Compound	Space group	System	Functional	Remark	Result
La2AuPb3Si3	Amm2	at 1 GPa	vdW-DF-C09	-	density of states within about 0.2 eV of the Fermi energy 0.563 states/eV per atom
NaLiAl2Se4	P4/mmm	on the lattice of NaLiSc2Se4	PET-OMAD-S (machine-learned potential)	-	c44 27.85 GPa
Ba6PtSnO2	P4/mmm	-	HSE06	-	computed E_gap 0.00 eV
BaHfO2	R3m	-	PBEsol	-	mean atomic volume 19.7 Å³/atom
Au3InSn4	P-3m1	-	PBEsol	-	E_f -0.14 eV/atom
Bi2InGaO6	P-6m2	-	WC	-	mean atomic volume 14.7 Å³/atom
Mo2GeO2	-	two-dimensional crystal	PBEsol	-	density of states within about 0.2 eV of the Fermi energy 0.952 states/eV per atom
Sb4Ga2Se6Te3	-	two-dimensional crystal, in-plane strain: +1%, biaxial	PBE+D3	doubtful	ionisation energy 4.69 eV